DFT results

Sr3MgN (No. 221) was studied in GGA-PBEsol, where its V/N equals 30 Å3/atom.
Within GGA-PBEsol, Al7P2N3Sb2 (No. 160) is found to have a V/N of 16 Å3/atom.
Within GGA-PBEsol, NbMoN (No. 129) (-1% biaxial strain in the (001) plane) is found to have a V/N of 12 Å3/atom.
AgIrS2 (No. 166) was studied in GGA-PBEsol, where its V/N equals 19 Å3/atom.
Al4CN2O (No. 121) was studied in TM, where its V/N equals 11 Å3/atom.
Within GGA-PBEsol, Fe6Ni3Si2Ge (No. 44) is found to have a V/N of 11 Å3/atom.
tetraarsenic triselenide (No. 166) (at 1.5 GPa) was studied in MACE-MPA-0+D3(BJ) (machine-learned potential), where its V/N equals 22 Å3/atom.
ScGa2AlSb4 (No. 12) was studied in r²SCAN, where its V/N equals 24 Å3/atom.